Computed values

Crystal, Symmetry, Functional, Result
K2CP2, C2/m, LAK, volume 29 Å³/atom
Al₄InN₇Sc₂, R3m, r²SCAN, density 3.970 g/cm³; mean distance to the nearest neighbour 1.941 Å; lattice constant a 3.243 Å; lattice constant c 56.60 Å; mean distance from the Sc site to its 4 nearest neighbours 2.065 Å